Simulation summary

Formula & Case & Method & Enthalpy of solution of As substituting for B [eV] & Enthalpy of solution of As substituting for B at the solubility limit [eV] & As_B defect relaxation volume ΔV_rel [Å³] \\
\hline
B27 HfB & dilute solid solution of arsenic & r2SCAN & -1.15 & 1.73 & 9.1 \\